Calculated properties

## N in place of one Cu atom 3.6 Å below the Cu(100) surface, N relaxes off the site
rev-vdW-DF2 results
remark: this method missed its lab check on pure metals
ΔE_sub (N from NH3(g) − 3/2 H2(g), Cu to Cu(s)): 3.46 eV
segregation energy ΔE_seg referenced to a like site 5.4 Å beneath the surface (negative values favour this site): -0.01 eV

## W in place of one Mo atom 2.1 Å below the Mo(110) surface
BEEF-vdW on rescaled rev-vdW-DF2 geometries results
remark: the same calculation in rev-vdW-DF2 missed its lab check on pure metals
substitutional formation energy E_form (W supplied by solid tungsten, Mo removed to solid molybdenum): 0.01 eV
segregation energy ΔE_seg referenced to a like site 4.4 Å beneath the surface (negative values favour this site): 0.01 eV

## substitutional Mg on the Rh site 0.5 Å below the Si-terminated (011) surface of MnP-type RhSi, axes b < a < c, Mg relaxes off the site
RPBE on rescaled rev-vdW-DF2 geometries results
remark: the same calculation in rev-vdW-DF2 missed its lab check on pure metals
substitutional formation energy E_form (Mg supplied by solid magnesium, Rh removed to solid rhodium): 1.34 eV
segregation energy ΔE_seg referenced to a like site 3.3 Å beneath the surface (negative values favour this site): -0.39 eV

## aluminum incorporated at one Sc lattice site 2.6 Å beneath the ScSi(010) surface (Sc-terminated), axes c < a < b
r2SCAN+rVV10 on rescaled rev-vdW-DF2 geometries results
remark: the same calculation in rev-vdW-DF2 missed its lab check on pure metals
substitutional formation energy E_form (Al supplied by solid aluminum, Sc removed to solid scandium): 2.74 eV

## single As_Ir defect on a site 2.2 Å under the stepped (211) surface of Ir
RPBE on rescaled rev-vdW-DF2 geometries results
remark: the same calculation in rev-vdW-DF2 missed its lab check on pure metals
ΔE_sub (As from AsH3(g) − 3/2 H2(g), Ir to Ir(s)): 0.72 eV
segregation energy ΔE_seg referenced to a like site 4.6 Å beneath the surface (negative values favour this site): -0.49 eV

## Al in place of one Co atom 1.9 Å below the Co/Si-terminated CoSi2(110) surface
BEEF-vdW on rescaled rev-vdW-DF2 geometries results
remark: the same calculation in rev-vdW-DF2 missed its lab check on pure metals; metastable, as the impurity lies lower away from the site
incorporation energy of Al in place of Co with respect to crystalline Al and ferromagnetic crystalline Co: 2.18 eV
segregation energy ΔE_seg referenced to a like site 3.8 Å beneath the surface (negative values favour this site): -0.07 eV

## one aluminum atom replacing a host atom 3.4 Å beneath the (100) face of ferromagnetic nickel
RPBE on rescaled rev-vdW-DF2 geometries results
remark: the same calculation in rev-vdW-DF2 missed its lab check on pure metals
incorporation energy of Al in place of Ni with respect to crystalline Al and ferromagnetic crystalline Ni: -1.49 eV
segregation energy ΔE_seg referenced to a like site 5.2 Å beneath the surface (negative values favour this site): 0.03 eV

## single Ni_Ru defect on a site 3.9 Å under the stepped (10-15) surface of Ru
RPBE on rescaled rev-vdW-DF2 geometries results
remark: the same calculation in rev-vdW-DF2 missed its lab check on pure metals
substitution energy E_sub (Ni from FM bulk Ni, Ru to bulk Ru): 0.33 eV

## oxygen replacing one molybdenum atom 2.3 Å below the tetragonal MoSi2(110) surface terminated by molybdenum and silicon, O relaxes off the site
r2SCAN+rVV10 on rescaled rev-vdW-DF2 geometries results
remark: the same calculation in rev-vdW-DF2 missed its lab check on pure metals
E_sub (O from H2O(g) − H2(g), Mo to Mo(s)): 3.81 eV
segregation energy ΔE_seg referenced to a like site 4.6 Å beneath the surface (negative values favour this site): -0.32 eV

## W substituting for Mo in amorphous MoN, mean over sites
RPBE on r2SCAN geometries results
remark: not checked against measurements; a learned potential made the glass
substitutional formation energy referenced to bulk W and bulk Mo: 0.25 eV

## B in place of one Ru atom 4.3 Å below the Al-terminated RuAl(100) surface, B relaxes off the site
RPBE on rescaled rev-vdW-DF2 geometries results
remark: the same calculation in rev-vdW-DF2 missed its lab check on pure metals
ΔE_sub (B from BH3(g) − 3/2 H2(g), Ru to Ru(s)): 1.39 eV

## carbon incorporated at one Si lattice site 0.4 Å beneath the NbSi2(10-12) surface (Si-terminated), C relaxes off the site
BEEF-vdW on rescaled rev-vdW-DF2 geometries results
remark: the same calculation in rev-vdW-DF2 missed its lab check on pure metals
substitutional defect formation energy (μ_C from gaseous CH4 minus 2 H2, μ_Si from bulk solid Si): 2.96 eV
segregation energy ΔE_seg referenced to a like site 4.1 Å beneath the surface (negative values favour this site): -1.41 eV

## single Ti-on-Si antisite defect 5.1 Å under the Ti5Si3(0001) surface with Si/Ti termination
RPBE on rescaled rev-vdW-DF2 geometries results
remark: the same calculation in rev-vdW-DF2 missed its lab check on pure metals
substitutional formation energy E_form (Ti supplied by solid titanium, Si removed to solid silicon): 3.00 eV

## Ga substituting for one Si atom in the top layer of the Ni/Si-terminated NiSi(111) surface, axes b < a < c
rev-vdW-DF2 results
remark: this method missed its lab check on pure metals
ΔE_sub (Ga from GaH3(g) − 3/2 H2(g), Si to Si(s)): -1.61 eV
segregation energy ΔE_seg referenced to a like site 4.9 Å beneath the surface (negative values favour this site): -0.38 eV

## single Sb_Rh defect on a site 2.2 Å under the stepped (211) surface of Rh
r2SCAN+rVV10 on rescaled rev-vdW-DF2 geometries results
remark: the same calculation in rev-vdW-DF2 missed its lab check on pure metals; the slab may have a lower magnetic state
ΔE_sub (Sb from SbH3(g) − 3/2 H2(g), Rh to Rh(s)): -2.11 eV
segregation energy ΔE_seg referenced to a like site 4.5 Å beneath the surface (negative values favour this site): -0.45 eV

## In_Al in CuAl2(001) (θ phase, Al termination, depth 2.3 Å)
r2SCAN+rVV10 on rescaled rev-vdW-DF2 geometries results
remark: the same calculation in rev-vdW-DF2 missed its lab check on pure metals
ΔE_sub (In from InH3(g) − 3/2 H2(g), Al to Al(s)): -1.28 eV
segregation energy ΔE_seg referenced to a like site 4.7 Å beneath the surface (negative values favour this site): 0.07 eV

## P_Ir defect 0.3 Å beneath the Al/Ir-terminated (110) surface of IrAl, P relaxes off the site
RPBE on rescaled rev-vdW-DF2 geometries results
remark: the same calculation in rev-vdW-DF2 missed its lab check on pure metals
ΔE_sub (P from PH3(g) − 3/2 H2(g), Ir to Ir(s)): 1.12 eV
segregation energy ΔE_seg referenced to a like site 4.4 Å beneath the surface (negative values favour this site): -2.20 eV

## substitutional Ru at the Ta site 3.3 Å below the Si-terminated TaSi2(10-12) surface
r2SCAN+rVV10 on rescaled rev-vdW-DF2 geometries results
remark: the same calculation in rev-vdW-DF2 missed its lab check on pure metals
substitutional formation energy E_form (Ru supplied by solid ruthenium, Ta removed to solid tantalum): 0.46 eV
segregation energy ΔE_seg referenced to a like site 4.2 Å beneath the surface (negative values favour this site): -0.29 eV

## Rh substituting for Ti in amorphous Ti38B25N37, mean over sites
r2SCAN results
remark: not checked against measurements; a learned potential made the glass
substitutional formation energy referenced to bulk Rh and bulk Ti: 2.45 eV

## one rhodium atom incorporated on the aluminum sublattice of NiAl at 4.2 Å below the Al/Ni-terminated (110) face
RPBE on rescaled rev-vdW-DF2 geometries results
remark: the same calculation in rev-vdW-DF2 missed its lab check on pure metals
substitutional formation energy E_form (Rh supplied by solid rhodium, Al removed to solid aluminum): 1.05 eV

## P substituted for one Ta atom 0.6 Å beneath the N-terminated (10-11) surface of ε-TaN, P relaxes off the site
BEEF-vdW on rescaled rev-vdW-DF2 geometries results
remark: the same calculation in rev-vdW-DF2 missed its lab check on pure metals
ΔE_sub (P from PH3(g) − 3/2 H2(g), Ta to Ta(s)): 0.68 eV

## Pt incorporated at one Si lattice site lying 2.1 Å under the mixed Ru/Si termination of CsCl-type RuSi(110)
r2SCAN+rVV10 on rescaled rev-vdW-DF2 geometries results
remark: the same calculation in rev-vdW-DF2 missed its lab check on pure metals
substitutional formation energy E_form (Pt supplied by solid platinum, Si removed to solid silicon): 2.51 eV
segregation energy ΔE_seg referenced to a like site 4.2 Å beneath the surface (negative values favour this site): -0.26 eV

## one Al atom replacing one Si atom 4.4 Å under the Si-terminated (112) face of WSi2 in its tetragonal form
r2SCAN+rVV10 on rescaled rev-vdW-DF2 geometries results
remark: the same calculation in rev-vdW-DF2 missed its lab check on pure metals
substitutional formation energy E_form (Al supplied by solid aluminum, Si removed to solid silicon): 0.11 eV

## Si-terminated C54-TiSi2(111) with one outermost-layer Si atom replaced by C, axes a < b < c, C relaxes off the site
r2SCAN+rVV10 on rescaled rev-vdW-DF2 geometries results
remark: the same calculation in rev-vdW-DF2 missed its lab check on pure metals; the clean surface is partly reconstructed
substitutional defect formation energy (μ_C from gaseous CH4 minus 2 H2, μ_Si from bulk solid Si): 2.37 eV
segregation energy ΔE_seg referenced to a like site 4.4 Å beneath the surface (negative values favour this site): -1.65 eV